DFT results

OV⁰ in 3C-SiC at (0, 0, −2)% strain / r2SCAN with broken-symmetry determinants / E(S=0) − E(S=1): 0.19 eV
3C-SiC:NV⁻ with one back C at an applied strain of (−1, −0.8, +0.5)% / r2SCAN with broken-symmetry determinants / E(S=0) − E(S=1): 0.12 eV
negatively charged NV center in diamond at a strain of (+0.2%, +2%, 0%) / r2SCAN energies of spin-polarised determinants / E(S=0) − E(S=1): 0.27 eV